With RPBE//rev-vdW-DF2, we obtain for the elementary step CH₃CH₂I(ad) → C₂H₅(ad) + I(ad) on acac-modified Ru(0001) (ligand density 2.5 nm⁻²) (1.59 nm² cell, acac: acetylacetonate) (remark: the reactant is unbound in this method, so this means little) an activation barrier from the adsorbed reactant of 0.58 eV. Calculations on the reaction Mo(CH3C(O)CC(CH3)O)(acac)* → Mo(acac)* + CH3C(O)CC(CH3)O* on Mo(110) precovered with 11.4 O per nm² (1.75 nm² cell, acac: acetylacetonate) with rev-vdW-DF2 (remark: this method missed its lab check on clean surfaces' barriers; the layer rearranges into a higher form than its reference, and a lower one may exist; an adsorbed state may be short-lived; the layer has a lower arrangement that the search missed; the barrier may be too low, as DFT didn't follow the whole path) yield an activation barrier from the adsorbed reactant of 1.35 eV. Calculations on *CHCCHCCH → *CHCCHCC + *H over Ir(100) with rev-vdW-DF2 (remark: this method missed its lab check) yield an activation barrier from the adsorbed reactant of 0.98 eV. Calculations on the reaction AlH3(N(CH3)3)* → AlH2(N(CH3)3)* + H* on Rh(111) precovered with 1.3 hfac per nm² (1.57 nm² cell, hfac: hexafluoroacetylacetonate) with r²SCAN+rVV10//rev-vdW-DF2 (remark: the same calculation in rev-vdW-DF2 missed its lab check on clean surfaces' barriers; it may split as it lands; the slab's lower magnetic state isn't used) yield an activation barrier from the adsorbed reactant of 0.07 eV. With RPBE//rev-vdW-DF2, we obtain for the reaction Ni(dmap)2* → Ni(dmap)* + dmap* on Al/Ni-terminated NiAl(110) precovered with 11.0 H per nm² (1.64 nm² cell, dmap: 1-dimethylamino-2-propoxide) (remark: the barrier may be far too high, as the path may not begin at the reactant's lowest pose; the saddle has no imaginary mode on a rigid slab; the surface itself rearranges; a lower path may have been missed; DFT didn't follow the whole path) an activation barrier from the adsorbed reactant of 0.71 eV. Calculations on the reaction HfNBr3* → HfNBr2* + Br* on Hf/N-terminated HfN(100) with optB88-vdW//rev-vdW-DF2 (remark: the same calculation in rev-vdW-DF2 missed its lab check) yield an activation barrier from the adsorbed reactant of 0.45 eV. With r²SCAN+rVV10//rev-vdW-DF2, we obtain for SiBr₃Cl(ads) → SiBr₂Cl(ads) + Br(ads) on tetragonal MoSi₂(110) (Mo/Si termination) (remark: the same calculation in rev-vdW-DF2 missed its lab check; the barrier may be too low, as DFT didn't follow the whole path) an activation barrier from the adsorbed reactant of 0.23 eV and an energy of the transition state relative to the gas-phase reactant of -2.07 eV. Calculations on the loss of one Cl atom from adsorbed RuCl(CO)₂ to the Al/Ru-terminated RuAl(110) surface, leaving Ru(CO)₂* and Cl* with r²SCAN+rVV10//rev-vdW-DF2 (remark: the same calculation in rev-vdW-DF2 missed its lab check; the slab's lower magnetic state isn't used) yield an activation barrier from the adsorbed reactant of 0.44 eV.